crystal  symmetry  theory  result
KCd₂MoF₈  P2/m, #10  r2SCAN+U  formation energy per atom -2.66 eV per atom
TiVBr₆  P3̄1m, #162  r2SCAN+U+rVV10  energy separation to the next valence band of the same spin 0.00 eV
Sr₃La₃MgTe₈  R3̄m, #166  r2SCAN+rVV10  average Bader charge of Sr 1.46 e; average Bader charge of La 1.70 e; average Bader charge of Mg 1.65 e; average Bader charge of Te -1.39 e
CrIr₅P  P4/mmm, #123  r2SCAN meta-GGA  m(Cr) 2.04 μB
PbCe₂Si₂S₈  Cc, #9  r2SCAN meta-GGA  net magnetization 0.00 μ_B/atom
Rb₆Au₂H₃Br  C2/m, #12  r2SCAN+rVV10  electron density-of-states effective mass 0.77 m₀; N_c at 300 K 1.7e+19 per cm³; E_CB2 − E_CB1 1.11 eV; effective hole mass 3.0 m₀; m_h* (DOS) 3.1 m₀; effective valence band density of states (300 K) 1.4e+20 per cm³
SrAgPuCl₆  P3̄1c, #163  r2SCAN+U  V_zz at the Ag nucleus 1.23 ×10²¹ V/m²; η_Q(Ag) 0.60; V_zz at the Sr nucleus 2.91 ×10²¹ V/m²; η_Q(Sr) 0.03; magnitude of C_Q(Sr) 21.5 MHz; frequency of the uppermost Sr NQR line 3.58 MHz
TlScSe₂  R3̄m, #166  r2SCAN+rVV10  calculated volume deformation potential of the minimum direct band gap 2.39 eV; K 50.8 GPa
TlIrF₆  R3̄, #148  r2SCAN meta-GGA  m(Ir) 0.88 μB
Ti₅NbCo₄  P4/mmm, #123  r2SCAN meta-GGA  real permittivity ε′ at 633 nm 7.3; imaginary part of the dielectric function at 633 nm 21
Mg₄Zn₃  P6₃/m, #176  r2SCAN meta-GGA  Mg–Zn nearest-neighbor distance 2.75 Å
CsBe2Cl5  C2  r2SCAN+rVV10 shifted to the HSE06 gap  long-wavelength limit of the optical refractive index n_∞ 1.68; electronic contribution to the dielectric constant 2.83; real part of the complex refractive index at 589 nm 1.70; static electronic birefringence 0.003; Δn at 589 nm 0.004; Abbe number V_d 56